DFT results

Within r²SCAN+rVV10, Sb3Te (#63) is found to have an interband ε2 (0.5 eV) of 98, an interband ε2 (0.75 eV) of 77, an interband ε2 (1 eV) of 70, an interband ε2 (1.25 eV) of 55, an interband ε2 (1.5 eV) of 41 and an interband ε2 (2 eV) of 19.

Within r2SCAN, La3Ni2RhSn3 (#189) is found to have an interband ε2 (0.5 eV) of 19, an interband ε2 (0.75 eV) of 16, an interband ε2 (1 eV) of 26, an interband ε2 (1.25 eV) of 24, an interband ε2 (1.5 eV) of 23 and an interband ε2 (2 eV) of 25.

Within r2SCAN, TiMo (Cmmm) is found to have an interband ε2 (0.5 eV) of 50, an interband ε2 (0.75 eV) of 61, an interband ε2 (1 eV) of 44, an interband ε2 (1.25 eV) of 34, an interband ε2 (1.5 eV) of 27 and an interband ε2 (2 eV) of 26.

EuNi2B2C (#139) was studied in r2SCAN, where its interband ε2 (3 eV) equals 12 and its interband ε2 (5 eV) equals 5.0.